[rev-vdW-DF2] Nb6CN2(10-10) surface in P-31m, No. 162, 9.2 Å thick film: density of states within about 0.2 eV of the Fermi level = 0.682 states/eV per atom
[HSE06] Sn2Sc2Mg in P4/mbm, No. 127: density of states within about 0.2 eV of the Fermi level = 0.300 states/eV per atom
[HSE12s] Pd5MnMg4(110) surface in P4/mmm, No. 123, 4.3 Å thick film (remark: not the ground state; doubtful): density of states within about 0.2 eV of the Fermi level = 0.294 states/eV per atom
[HSEsol] Hg2Ca(11-20) surface in P6/mmm, No. 191, 9.8 Å thick film (remark: doubtful): density of states within about 0.2 eV of the Fermi level = 0.537 states/eV per atom